Calculated properties

compound & space group & functional & result \\
\hline
La$_{3}$ZrO & Pm$\bar{3}$m & r²SCAN+rVV10 & per-atom electron population of the occupied O(2p) states 4.7; barycentre of the filled part of the O 2p band referenced to the Fermi energy -4.95 eV \\
La$_{3}$Ag$_{9}$Au$_{2}$ & Immm & r²SCAN & per-atom electron population of the occupied Au(5d) states 9.7; barycentre of the filled part of the Au 5d band referenced to the Fermi energy -4.57 eV \\